Relaxed structures from a DFT study of these cases:
- W on Ga's site with added H near the interface of amorphous Al2O3 on β-Ga2O3(-201)
- W on Ga's site near the interface of amorphous Al2O3 on β-Ga2O3(-201)

They can include metastable forms and reference structures, such as a clean host or a free molecule. Learned potentials proposed many of the starting structures, and made any amorphous part.

A periodic cell (Al48Ga59HO162W, charge +2), relaxed in r2SCAN:
271
Lattice="10.5862 0 0 0.3246 10.5813 0 0 0 25.3893" pbc="T T T"
Al 0.464 9.933 0.017
Ga 5.979 8.684 0.125
Ga 3.68 6.664 0.197
Ga 9.882 2.254 0.346
Ga 7.825 0.147 0.417
Ga 1.691 4.237 0.444
O 3.379 4.865 0.809
O 5.449 6.948 0.775
O 7.606 9.08 1.04
O 0.982 2.676 1.09
O 0.402 5.522 1.064
O 8.395 6.139 1.141
O 4.767 9.954 1.095
O 9.589 0.472 1.175
O 3.883 1.914 1.23
O 6.208 4.023 1.156
O 6.657 1.437 1.263
O 2.615 7.695 1.268
O 10.489 8.493 1.292
O 1.851 10.435 1.298
O 8.809 3.383 1.396
Ga 6.462 5.883 1.998
Ga 4.347 3.763 2.065
Ga 3.216 9.28 2.14
Ga 2.084 1.602 2.22
Ga 1.041 7.185 2.213
Ga 8.698 8.022 2.171
Ga 5.077 0.792 2.403
Ga 7.276 2.895 2.474
Ga 9.386 4.944 2.451
Ga 10.843 10.117 2.611
O 4.948 5.306 3.112
O 7.129 7.353 3.146
O 2.773 3.211 3.152
O 9.897 6.715 3.24
O 3.324 0.388 3.284
O 5.514 2.52 3.327
O 7.678 4.633 3.346
O 2.066 6.038 3.413
O 4.287 8.2 3.406
O 1.494 8.835 3.379
O 0.636 1.071 3.488
O 9.271 9.442 3.457
O 6.459 10.262 3.51
O 8.326 1.77 3.608
O 10.517 3.933 3.563
Ga 3.786 6.498 3.901
Ga 1.66 4.359 4.037
Ga 5.995 8.536 3.981
Ga 7.803 0.099 4.145
Ga 10.016 2.265 4.135
Ga 3.2 0.529 5.129
Ga 9.756 6.889 5.098
Ga 5.4 2.629 5.174
Ga 7.583 4.759 5.184
Ga 1.377 8.972 5.203
O 4.893 0.955 5.733
O 9.275 5.222 5.731
O 0.844 7.303 5.728
O 3.055 9.449 5.744
O 7.075 3.093 5.775
O 3.677 6.601 5.82
O 2.066 1.723 5.938
O 4.243 3.824 5.921
O 1.501 4.491 5.911
O 6.427 5.953 5.922
O 8.618 8.063 5.932
O 5.87 8.71 5.879
O 7.692 0.265 5.995
O 9.875 2.396 5.993
O 10.805 10.169 5.988
Ga 2.694 3.237 6.928
Ga 4.872 5.368 6.873
Ga 1.908 6.231 6.875
Ga 7.074 7.486 6.912
Ga 4.115 8.348 6.857
Ga 0.51 1.153 6.958
Ga 8.119 2.026 7.011
Ga 10.296 4.152 6.974
Ga 9.233 9.597 6.966
Ga 6.262 10.482 6.972
O 3.126 5.019 7.913
O 5.281 7.118 7.914
O 2.568 7.752 7.93
O 9.329 0.777 8.014
O 6.557 1.448 8.013
O 0.927 2.91 7.981
O 8.735 3.577 8.016
O 0.381 5.665 8.004
O 7.471 9.232 7.987
O 4.727 9.859 7.998
O 1.562 0.099 8.193
O 3.729 2.198 8.207
O 8.073 6.424 8.192
O 10.27 8.529 8.209
O 5.842 4.374 8.273
Ga 1.401 8.977 8.614
Ga 3.263 0.507 8.758
Ga 5.414 2.654 8.771
Ga 7.571 4.763 8.782
Ga 9.772 6.846 8.761
Ga 2.862 5.132 9.703
Ga 5.182 7.427 9.701
Ga 0.783 3.024 9.832
Ga 7.399 9.374 9.846
Ga 9.234 0.877 9.868
O 0.338 1.343 10.422
O 2.49 3.479 10.376
O 6.843 7.705 10.396
O 9.089 9.772 10.443
O 4.546 5.742 10.466
O 1.39 9.108 10.514
O 5.916 0.003 10.618
O 3.141 0.674 10.631
O 10.202 4.201 10.629
O 1.768 6.271 10.619
O 9.567 6.971 10.614
O 8.084 2.083 10.659
O 5.329 2.789 10.654
O 7.438 4.861 10.667
O 4.09 8.527 10.66
H 4.172 6.138 11.288
Ga 3.558 2.43 11.621
W 2.38 7.899 11.613
Ga 1.393 0.337 11.663
Ga 6.541 1.499 11.656
Ga 8.701 3.617 11.675
Ga 5.805 4.429 11.746
Ga 0.176 5.736 11.687
Ga 7.856 6.617 11.655
Ga 4.707 10.059 11.679
Ga 10.014 8.677 11.76
O 4.143 4.013 12.592
O 6.264 6.067 12.648
O 0.659 7.413 12.558
O 10.751 10.244 12.602
O 4.772 1.191 12.712
O 2.037 1.839 12.658
O 8.479 8.12 12.702
O 2.94 9.637 12.703
O 6.973 3.256 12.762
O 1.31 4.671 12.836
O 9.065 5.372 12.755
O 7.576 0.414 12.856
O 9.762 2.55 12.88
O 3.487 6.845 12.889
O 5.705 8.92 12.873
Ga 9.275 0.86 13.383
Ga 0.858 3.009 13.413
Ga 2.959 5.117 13.464
Ga 5.208 7.294 13.521
Ga 7.384 9.347 13.47
Al 4.672 1.185 14.52
Al 2.748 9.706 14.516
Al 6.913 3.348 14.567
Al 9.113 5.515 14.568
O 6.3 1.735 14.981
O 4.434 10.142 14.967
O 1.275 0.32 15.113
O 8.56 3.876 15.069
O 0.18 5.852 15.142
O 9.093 0.991 15.215
O 5.679 4.51 15.194
O 3.55 2.306 15.339
O 0.872 3.077 15.28
O 2.906 5.027 15.253
O 7.983 6.67 15.32
O 7.263 9.491 15.303
O 5.313 7.366 15.351
O 2.236 8.272 15.38
Al 0.659 7.495 15.575
O 9.975 8.732 15.602
Al 6.417 6.05 15.929
Al 1.894 1.725 16.015
Al 4.095 3.877 16.089
Al 7.263 0.694 16.162
Al 5.519 9.085 16.219
Al 9.548 2.735 16.265
Al 1.27 4.742 16.255
Al 10.475 10.397 16.264
Al 8.376 8.332 16.481
O 7.901 2.303 17.042
O 5.64 0.194 17.062
O 0.087 1.459 17.12
O 10.384 4.129 17.217
O 1.236 6.97 17.239
O 8.686 10.262 17.291
O 2.593 4.132 17.401
O 6.855 5.241 17.42
O 6.709 8.118 17.374
Al 2.381 8.415 17.394
O 4.003 9.14 17.366
O 1.055 9.625 17.502
O 2.61 1.122 17.575
O 5.048 3.498 17.663
O 9.189 7.173 17.738
Al 4.112 0.238 17.952
Al 6.92 3.399 18.119
Al 1.061 0.585 18.336
Al 8.116 5.915 18.405
Al 3.754 4.106 18.713
Al 10.747 7.374 18.693
Al 7.772 0.536 18.877
Al 10.167 4.092 18.951
O 8.412 4.245 19.016
O 6.606 1.912 19.184
Al 6.621 8.278 19.152
O 2.229 7.975 19.358
O 4.144 5.56 19.631
O 10.69 5.739 19.558
O 4.37 0.472 19.698
O 4.944 8.35 19.748
O 7.55 9.627 19.745
O 7.441 6.799 19.759
O 9.149 0.695 19.903
O 0.458 2.864 19.853
O 10.329 8.587 19.915
O 1.174 0.213 19.982
O 3.464 2.945 20.006
Al 3.633 7.186 20.095
Al 5.203 2.083 20.31
Al 1.926 3.067 20.84
Al 1.226 9.16 20.847
Al 4.416 9.725 20.805
Al 10.515 1.288 20.94
Al 9.055 9.605 20.898
O 5.805 3.73 20.963
Al 5.009 5.298 21.338
Al 0.316 5.816 21.316
Al 7.966 6.487 21.429
O 1.645 4.655 21.677
O 2.901 9.402 21.737
O 9.235 5.236 21.837
O 4.07 6.859 21.78
O 0.952 7.337 21.934
O 8.656 8.024 21.923
O 10.596 10.231 21.925
O 5.405 1.487 21.994
O 1.554 1.827 21.973
O 6.385 6.232 22.1
O 5.521 9.332 22.112
O 9.485 2.209 22.242
O 8.143 10.544 22.325
Al 6.16 0.075 22.762
Al 5.607 3.147 22.779
O 4.277 4.404 22.76
Al 5.473 7.643 22.834
Al 8.889 3.735 22.909
Al 9.248 0.653 23.237
Al 2.639 4.752 23.177
O 7.193 3.713 23.496
Al 3.108 9.407 23.544
Al 1.739 1.716 23.694
Al 0.994 7.38 23.688
Al 8.628 8.293 23.677
O 6.919 7.969 23.988
O 3.063 0.526 24.087
O 2.062 3.401 24.16
O 2.186 6.138 24.194
O 9.885 7.04 24.202
O 4.257 8.146 24.18
O 1.525 8.958 24.235
O 0.235 1.025 24.361
O 5.275 2.425 24.417
O 9.765 4.148 24.405
O 9.412 9.726 24.405
O 6.212 10.502 24.515
O 8.261 1.67 24.671
Al 4.492 0.974 25.14
Al 6.827 2.886 25.151
Al 9.597 5.668 25.278

A periodic cell (Al48Ga59HO162W, charge +4), relaxed in r2SCAN:
271
Lattice="10.5862 0 0 0.3246 10.5813 0 0 0 25.3893" pbc="T T T"
Al 0.471 9.924 0.01
Ga 5.993 8.676 0.126
Ga 3.697 6.654 0.185
Ga 9.898 2.248 0.338
Ga 7.838 0.137 0.412
Ga 1.706 4.228 0.432
O 3.391 4.859 0.809
O 5.462 6.943 0.783
O 0.997 2.672 1.095
O 6.228 4.013 1.147
O 0.413 5.513 1.062
O 8.411 6.133 1.139
O 7.615 9.076 1.052
O 4.781 9.946 1.094
O 9.601 0.465 1.177
O 3.898 1.907 1.227
O 6.673 1.426 1.262
O 2.635 7.682 1.266
O 10.503 8.486 1.29
O 1.866 10.428 1.295
O 8.842 3.373 1.407
Ga 6.485 5.875 1.985
Ga 4.366 3.756 2.051
Ga 3.234 9.272 2.123
Ga 2.105 1.595 2.208
Ga 1.058 7.173 2.192
Ga 8.717 8.012 2.162
Ga 5.1 0.783 2.385
Ga 9.412 4.938 2.436
Ga 7.298 2.89 2.455
Ga 10.865 10.11 2.601
O 4.973 5.294 3.113
O 2.799 3.199 3.158
O 9.921 6.708 3.235
O 7.155 7.341 3.153
O 3.347 0.38 3.278
O 5.539 2.51 3.316
O 7.703 4.627 3.339
O 2.08 6.045 3.423
O 4.3 8.205 3.416
O 1.52 8.828 3.37
O 0.663 1.059 3.497
O 9.3 9.428 3.466
O 6.467 10.265 3.525
O 8.34 1.776 3.614
O 10.533 3.943 3.578
Ga 3.809 6.495 3.874
Ga 1.683 4.356 4.013
Ga 6.016 8.528 3.96
Ga 7.826 0.094 4.112
Ga 10.038 2.263 4.103
Ga 3.234 0.514 5.107
Ga 5.44 2.62 5.147
Ga 9.79 6.888 5.079
Ga 7.624 4.755 5.164
Ga 1.421 8.961 5.18
O 4.908 0.967 5.757
O 7.104 3.097 5.783
O 9.299 5.236 5.759
O 3.714 6.601 5.819
O 0.864 7.312 5.753
O 3.08 9.453 5.778
O 4.288 3.807 5.915
O 1.533 4.491 5.904
O 6.481 5.947 5.936
O 8.657 8.048 5.945
O 5.896 8.701 5.878
O 7.723 0.263 5.976
O 2.114 1.704 5.957
O 9.917 2.402 5.979
O 10.858 10.146 6.011
Ga 4.921 5.359 6.836
Ga 0.537 1.158 6.926
Ga 2.734 3.235 6.892
Ga 10.346 4.153 6.946
Ga 1.95 6.229 6.854
Ga 7.106 7.482 6.905
Ga 4.16 8.33 6.858
Ga 9.259 9.596 6.929
Ga 6.296 10.467 6.927
Ga 8.155 2.026 6.974
O 3.178 5.008 7.869
O 5.318 7.107 7.938
O 2.596 7.751 7.94
O 9.36 0.789 7.979
O 6.609 1.415 8.029
O 0.985 2.932 7.98
O 8.804 3.559 8.035
O 0.436 5.659 8.03
O 7.489 9.225 7.957
O 4.771 9.849 8.008
O 1.565 0.13 8.222
O 5.912 4.335 8.241
O 8.104 6.447 8.25
O 10.27 8.553 8.239
O 3.74 2.225 8.269
Ga 1.414 8.994 8.521
Ga 3.292 0.5 8.685
Ga 5.466 2.631 8.747
Ga 9.822 6.847 8.73
Ga 7.627 4.753 8.752
Ga 3.161 5.08 9.649
Ga 9.227 0.958 9.802
Ga 0.83 3.102 9.803
Ga 5.273 7.231 9.757
Ga 7.361 9.416 9.779
O 0.331 1.422 10.396
O 4.733 5.601 10.432
O 6.883 7.749 10.436
O 9.047 9.855 10.38
O 2.54 3.549 10.455
O 2.128 6.41 10.54
O 1.414 9.111 10.496
O 5.898 0.031 10.605
O 3.14 0.567 10.617
O 8.072 2.133 10.641
O 5.291 2.794 10.675
O 10.259 4.259 10.659
O 7.526 4.912 10.666
O 9.737 7.026 10.651
O 4.061 8.378 10.685
Ga 3.579 2.257 11.541
Ga 1.338 0.376 11.615
Ga 5.814 4.542 11.641
W 2.398 7.894 11.576
Ga 9.952 8.786 11.639
Ga 4.746 10.031 11.645
Ga 6.546 1.54 11.661
Ga 8.698 3.634 11.659
Ga 7.864 6.661 11.696
H 3.415 4.365 11.836
Ga 10.699 5.746 11.755
O 0.839 7.519 12.524
O 10.721 10.271 12.542
O 2.027 1.865 12.596
O 3.998 4.159 12.595
O 4.728 1.169 12.709
O 6.912 3.309 12.73
O 6.307 6.089 12.683
O 8.527 8.172 12.69
O 2.807 9.542 12.686
O 7.586 0.444 12.825
O 1.338 4.776 12.817
O 9.097 5.447 12.786
O 5.716 8.936 12.83
O 9.782 2.594 12.86
O 3.469 6.945 12.947
Ga 9.28 0.903 13.387
Ga 0.887 3.06 13.397
Ga 5.228 7.315 13.513
Ga 7.396 9.386 13.472
Ga 2.862 5.351 13.655
Al 4.632 1.165 14.545
Al 2.691 9.682 14.549
Al 6.871 3.365 14.555
Al 9.092 5.539 14.619
O 6.268 1.737 14.929
O 4.388 10.108 14.914
O 8.53 3.891 15.033
O 1.252 0.351 15.061
O 9.067 1.011 15.201
O 5.623 4.512 15.18
O 10.756 5.883 15.161
O 3.519 2.318 15.323
O 0.883 3.126 15.25
O 7.936 6.686 15.316
O 5.281 7.373 15.338
O 7.224 9.502 15.289
O 2.889 5.083 15.381
O 2.17 8.244 15.368
O 9.916 8.747 15.624
Al 0.605 7.523 15.679
Al 6.371 6.051 15.932
Al 1.849 1.734 16.011
Al 4.071 3.855 16.134
Al 7.194 0.723 16.172
Al 5.462 9.087 16.224
Al 9.486 2.747 16.261
Al 1.233 4.744 16.324
Al 10.399 10.413 16.299
Al 8.315 8.336 16.485
O 5.556 0.224 16.996
O 7.832 2.341 16.985
O 0.053 1.486 17.092
O 10.33 4.131 17.215
O 1.193 6.988 17.306
O 8.634 10.3 17.288
O 2.544 4.088 17.443
O 6.815 5.239 17.411
O 6.665 8.144 17.375
O 3.954 9.155 17.358
Al 2.337 8.436 17.516
O 1.02 9.662 17.493
O 2.568 1.135 17.564
O 5.016 3.49 17.678
O 9.134 7.155 17.724
Al 4.063 0.25 17.957
Al 6.883 3.389 18.129
Al 1.014 0.626 18.351
Al 8.073 5.89 18.413
Al 3.725 4.098 18.745
Al 10.652 7.339 18.719
Al 7.763 0.517 18.916
Al 10.13 4.064 18.966
O 8.373 4.219 19.007
O 6.592 1.884 19.165
Al 6.604 8.268 19.168
O 2.246 8.008 19.387
O 4.122 5.559 19.636
O 10.642 5.716 19.565
O 4.36 0.462 19.691
O 4.933 8.346 19.749
O 0.458 2.834 19.827
O 7.426 6.786 19.765
O 7.55 9.606 19.754
O 9.166 0.685 19.889
O 10.317 8.577 19.912
O 1.178 0.196 19.979
O 3.454 2.922 20.017
Al 3.631 7.184 20.124
Al 5.192 2.068 20.31
Al 1.914 3.049 20.842
Al 1.232 9.143 20.847
Al 4.411 9.722 20.814
O 5.801 3.718 20.937
Al 9.055 9.582 20.919
Al 10.52 1.262 20.956
Al 5.009 5.284 21.341
Al 0.304 5.798 21.327
Al 7.96 6.469 21.441
O 1.636 4.638 21.668
O 2.901 9.391 21.744
O 9.227 5.215 21.838
O 4.071 6.844 21.796
O 0.954 7.323 21.923
O 8.658 8.005 21.925
O 10.595 10.209 21.923
O 5.408 1.47 21.985
O 1.543 1.807 21.97
O 6.381 6.215 22.106
O 5.524 9.317 22.11
O 9.485 2.192 22.236
O 8.146 10.534 22.319
O 4.274 4.379 22.745
Al 6.163 0.06 22.761
Al 5.607 3.13 22.77
Al 5.478 7.63 22.842
Al 8.889 3.715 22.91
Al 9.246 0.644 23.241
Al 2.641 4.738 23.168
O 7.192 3.697 23.483
Al 3.113 9.394 23.549
Al 1.744 1.701 23.692
Al 1.003 7.368 23.681
Al 8.635 8.276 23.682
O 6.927 7.956 23.99
O 3.068 0.513 24.085
O 2.067 3.388 24.153
O 2.191 6.122 24.189
O 9.895 7.026 24.196
O 4.264 8.133 24.186
O 1.529 8.945 24.234
O 0.239 1.013 24.359
O 5.276 2.412 24.409
O 9.769 4.13 24.405
O 9.412 9.716 24.406
O 6.221 10.492 24.514
O 8.269 1.664 24.669
Al 4.497 0.963 25.131
Al 6.829 2.872 25.134
Al 9.607 5.654 25.269

A periodic cell (Al48Ga59HO162W, charge +1, net moment 1 μB), relaxed in r2SCAN:
271
Lattice="10.5862 0 0 0.3246 10.5813 0 0 0 25.3893" pbc="T T T"
Al 0.459 9.937 0.019
Ga 5.971 8.68 0.121
Ga 3.679 6.659 0.207
Ga 9.879 2.259 0.336
Ga 7.826 0.143 0.41
Ga 1.689 4.239 0.433
O 3.376 4.859 0.823
O 5.446 6.943 0.788
O 7.6 9.08 1.042
O 0.981 2.679 1.088
O 0.394 5.517 1.07
O 4.764 9.952 1.1
O 9.588 0.472 1.176
O 3.881 1.913 1.232
O 6.206 4.019 1.155
O 8.384 6.132 1.156
O 6.652 1.431 1.265
O 2.611 7.691 1.279
O 10.485 8.493 1.303
O 1.848 10.433 1.306
O 8.815 3.383 1.409
Ga 6.46 5.881 2.01
Ga 4.342 3.76 2.074
Ga 3.212 9.278 2.149
Ga 2.079 1.603 2.217
Ga 1.036 7.185 2.226
Ga 8.691 8.024 2.175
Ga 5.072 0.791 2.405
Ga 7.272 2.895 2.471
Ga 9.384 4.944 2.465
Ga 10.84 10.116 2.615
O 4.943 5.306 3.127
O 2.77 3.207 3.165
O 9.893 6.716 3.248
O 7.125 7.355 3.157
O 3.318 0.388 3.286
O 5.507 2.525 3.327
O 7.669 4.636 3.352
O 2.065 6.036 3.422
O 4.283 8.196 3.413
O 1.488 8.835 3.391
O 0.631 1.074 3.488
O 9.264 9.444 3.458
O 6.452 10.26 3.513
O 8.32 1.772 3.609
O 10.518 3.934 3.572
Ga 3.782 6.499 3.924
Ga 5.988 8.535 3.996
Ga 7.795 0.1 4.145
Ga 10.011 2.265 4.136
Ga 1.66 4.358 4.051
Ga 3.187 0.536 5.132
Ga 9.747 6.896 5.109
Ga 5.379 2.65 5.176
Ga 7.565 4.774 5.191
Ga 1.368 8.976 5.22
O 4.883 0.97 5.719
O 9.262 5.227 5.729
O 0.837 7.304 5.732
O 3.05 9.454 5.743
O 7.06 3.104 5.769
O 3.664 6.615 5.845
O 2.057 1.73 5.946
O 4.23 3.845 5.936
O 1.497 4.501 5.922
O 6.416 5.964 5.946
O 8.604 8.069 5.934
O 5.857 8.712 5.887
O 7.679 0.27 5.991
O 9.866 2.404 5.991
O 10.788 10.18 5.979
Ga 2.68 3.252 6.946
Ga 4.856 5.387 6.907
Ga 1.895 6.25 6.906
Ga 7.063 7.498 6.935
Ga 4.093 8.365 6.892
Ga 0.501 1.152 6.967
Ga 8.105 2.036 6.999
Ga 10.286 4.157 6.971
Ga 9.226 9.6 6.97
Ga 6.25 10.494 6.959
O 5.266 7.13 7.945
O 9.313 0.789 7.996
O 6.545 1.461 8.005
O 0.917 2.919 7.981
O 8.723 3.584 8.011
O 3.111 5.042 7.951
O 0.363 5.666 8.001
O 2.533 7.782 7.953
O 7.451 9.239 7.979
O 4.718 9.887 7.977
O 1.547 0.093 8.2
O 3.724 2.21 8.201
O 8.079 6.436 8.215
O 10.256 8.531 8.207
O 5.839 4.386 8.285
Ga 1.372 8.988 8.714
Ga 3.248 0.517 8.752
Ga 5.405 2.664 8.779
Ga 7.57 4.772 8.794
Ga 9.781 6.851 8.785
Ga 5.161 7.413 9.746
Ga 9.187 0.927 9.843
Ga 0.768 3.053 9.835
Ga 2.827 5.167 9.752
Ga 7.348 9.389 9.835
O 0.289 1.382 10.402
O 2.475 3.493 10.38
O 6.839 7.708 10.401
O 9.025 9.831 10.41
O 4.512 5.757 10.534
O 5.877 0.026 10.6
O 3.126 0.702 10.611
O 8.036 2.123 10.634
O 10.184 4.234 10.62
O 1.69 6.298 10.611
O 4.039 8.579 10.574
O 1.198 9.177 10.579
O 5.314 2.81 10.655
O 7.442 4.884 10.673
O 9.62 7.001 10.653
H 4.157 6.125 11.402
Ga 1.34 0.346 11.62
Ga 3.531 2.427 11.627
Ga 6.507 1.52 11.652
Ga 8.68 3.639 11.667
Ga 0.192 5.736 11.708
Ga 7.879 6.64 11.679
W 2.402 7.926 11.681
Ga 10.032 8.758 11.655
Ga 4.677 10.064 11.652
Ga 5.792 4.439 11.771
O 1.993 1.849 12.631
O 4.151 3.955 12.636
O 10.718 10.277 12.633
O 4.758 1.194 12.712
O 6.326 6.054 12.671
O 8.501 8.174 12.659
O 2.934 9.721 12.667
O 7.535 0.44 12.842
O 9.725 2.568 12.84
O 6.966 3.27 12.777
O 9.098 5.396 12.773
O 0.609 7.485 12.787
O 5.685 8.905 12.835
O 1.308 4.679 12.855
O 3.6 6.701 12.855
Ga 9.231 0.891 13.372
Ga 0.819 3.008 13.417
Ga 7.364 9.358 13.437
Ga 2.974 5.078 13.503
Ga 5.227 7.266 13.513
Al 2.799 9.764 14.446
Al 4.674 1.22 14.525
Al 6.908 3.371 14.588
Al 9.135 5.495 14.606
Al 0.55 7.638 14.617
O 4.462 10.161 14.941
O 6.301 1.752 15.011
O 1.298 0.271 15.141
O 8.565 3.873 15.086
O 0.188 5.966 15.117
O 2.173 8.24 15.126
O 9.088 0.982 15.2
O 0.751 2.942 15.242
O 5.679 4.536 15.22
O 2.899 5.063 15.295
O 8.005 6.679 15.312
O 5.328 7.369 15.339
O 7.263 9.489 15.271
O 3.531 2.323 15.352
O 9.984 8.759 15.402
Al 1.861 1.73 16.028
Al 6.442 6.077 15.965
Al 7.305 0.676 16.137
Al 4.076 3.894 16.128
Al 9.646 2.74 16.237
Al 5.565 9.062 16.185
Al 10.496 10.36 16.19
Al 8.463 8.295 16.446
Al 1.353 5.147 16.465
Al 2.344 8.311 16.957
O 5.647 0.127 17.074
O 0.113 1.382 17.133
O 7.969 2.266 17.062
O 10.474 4.179 17.203
O 8.725 10.199 17.246
O 1.504 6.786 17.33
O 6.747 8.065 17.343
O 3.95 9.052 17.251
O 2.646 4.158 17.44
O 6.948 5.235 17.414
O 1.05 9.466 17.44
O 2.612 1.04 17.552
O 5.097 3.512 17.677
O 9.315 7.183 17.705
Al 4.095 0.141 17.931
Al 6.982 3.396 18.117
Al 1.083 0.43 18.296
Al 8.231 5.927 18.385
Al 3.808 4.104 18.74
Al 0.336 7.411 18.699
Al 7.791 0.519 18.841
Al 10.221 4.088 18.938
O 8.47 4.235 19.009
Al 6.625 8.252 19.124
O 6.625 1.897 19.174
O 10.704 5.736 19.559
O 2.098 7.89 19.617
O 4.368 0.433 19.675
O 4.173 5.554 19.662
O 7.486 6.792 19.73
O 4.918 8.331 19.711
O 7.543 9.614 19.714
O 9.149 0.674 19.894
O 0.474 2.852 19.861
O 10.3 8.575 19.922
O 1.172 0.155 19.96
O 3.489 2.923 20.01
Al 3.603 7.166 20.119
Al 5.215 2.053 20.287
Al 1.943 3.053 20.83
Al 4.411 9.701 20.802
Al 10.533 1.259 20.909
Al 1.23 9.089 20.856
Al 9.059 9.589 20.875
O 5.817 3.711 20.965
Al 5.032 5.29 21.341
Al 0.33 5.811 21.31
Al 7.989 6.484 21.406
O 1.666 4.647 21.671
O 9.246 5.228 21.842
O 4.087 6.851 21.803
O 2.913 9.41 21.77
O 8.647 8.022 21.93
O 10.601 10.226 21.926
O 5.399 1.465 21.982
O 1.573 1.806 21.96
O 0.908 7.318 22
O 6.408 6.229 22.081
O 5.543 9.305 22.089
O 9.498 2.2 22.236
O 8.144 10.54 22.318
Al 6.161 0.058 22.748
Al 5.611 3.128 22.763
O 4.293 4.399 22.765
Al 5.483 7.631 22.83
Al 8.894 3.725 22.896
Al 9.259 0.639 23.213
Al 2.652 4.75 23.171
O 7.196 3.7 23.489
Al 3.102 9.4 23.559
Al 1.74 1.709 23.683
Al 0.978 7.363 23.734
Al 8.625 8.283 23.678
O 6.917 7.954 23.997
O 3.057 0.52 24.103
O 2.065 3.397 24.152
O 2.189 6.121 24.217
O 9.865 7.033 24.239
O 4.265 8.146 24.192
O 1.524 8.945 24.263
O 0.236 1.022 24.36
O 5.274 2.414 24.409
O 9.757 4.132 24.413
O 9.408 9.723 24.406
O 6.205 10.492 24.506
O 8.258 1.669 24.675
Al 4.491 0.968 25.14
Al 6.823 2.88 25.142
Al 9.579 5.649 25.291
